Calculated properties

r²SCAN gives Al on Ga's site in zinc-blende GaP in F-43m (neutral) an Al–P interatomic distance (4 closest P neighbours) of 2.36 Å and a harmonic aluminum–phosphorus stretch constant for the 4 closest phosphorus atoms of 6.8 eV/Å².